Computed values

Compound  Symmetry  Theory  Result
tetragonal HfNiCu  No. 107  GGA-PBEsol  heat of formation -0.35 eV/atom
tetragonal MgCuGa  No. 107  HSEsol  density of electronic states g(E) within roughly 0.2 eV on either side of the Fermi level 0.253 states/eV per atom; mean magnitude of the group velocity on the Fermi surface 11.55 10⁵ m/s